We ran OFR2 on Zn<sub>3</sub>Au<sub>4</sub>Sn in Im-3m, cubic and found that its density of states within about 0.2 eV of the Fermi level is 0.295 states/eV per atom.
When NbWS<sub>3</sub>Se in P3m1, trigonal is calculated with r2SCAN+D3(BJ), the density of states within about 0.2 eV of the Fermi level is 0.473 states/eV per atom, the shear modulus (Hill average) is 34.49 GPa, the Young's modulus (Hill average) is 86.22 GPa, the elastic constant C11 is 206.8 GPa, the elastic constant C12 is 59.59 GPa and the elastic constant C13 is 9.22 GPa.
When Ti<sub>2</sub>TaS<sub>5</sub>Se in P3m1, trigonal (at 3 GPa) is calculated with rVV10, the density of states within about 0.2 eV of the Fermi level is 0.352 states/eV per atom.
When Ca<sub>2</sub>AuGa<sub>3</sub> in Cm, monoclinic (uniaxially strained by -2.4% along [001]) is calculated with SG4, the density of states within about 0.2 eV of the Fermi level is 0.367 states/eV per atom, the energy relative to the unstrained cell is 3.266 meV/atom and the uniaxial stress, positive in tension is -2.177 GPa.